Calculated properties

HSE06 run on SnSO4 (Pnma) finished: high-frequency relative permittivity = 3.09, lowest Γ-point optical vibrational wavenumber = -22 cm⁻¹, frequency of the highest optical mode at the Γ point (LO–TO splitting included) = 1220 cm⁻¹
a calculation of effective masses (r²SCAN on HSE06's structure, without spin-orbit coupling) run on 2H-gallium(II) sulfide finished: average effective mass of holes with the r²SCAN functional = 1.09 m_0, electron DOS mass = 2.14 m_0, electron effective mass in the lightest direction = 0.51 m_0, m*e along the heaviest axis = 1.38 m_0, vertical energy gap from the conduction band edge to the next band up = 0.18 eV, DOS effective mass md* for holes = 3.87 m_0